Computed values

formula; symmetry; functional; average electron effective mass [m0]
InBiTe₂; R3m; r2SCAN meta-GGA; 0.23